Simulation summary

formula & space group & case & functional & remark & ⁶⁹Ga quadrupolar coupling constant C$_Q$ [MHz] & net spin within the atom's Voronoi cell [electrons] \\
\hline
wurtzite GaN & P63mc & Mn on Ga's site next to a vacancy of Ga, charge -2, spin 3/2, about Cs symmetry, nucleus: Ga with 4 N at 1.92 to 1.96 Å, 3.17 Å from the atom with the most spin, mean of 2 alike & PBEsol on HSE06 geometries & may be spin-contaminated & 14.3 & 0.019 \\
monoclinic Ga$_2$O$_3$ & - & substitutional W impurity at the Ga site (WGa), charge +1, spin 1, on the Ga site with 6 O at a mean 2.00 Å, about C1 symmetry, nucleus: Ga with 6 O at 1.91 to 2.13 Å, 3.13 Å from the atom with the most spin & DD-PBE0 on HSE06 geometries & - & 9.61 & 0.012 \\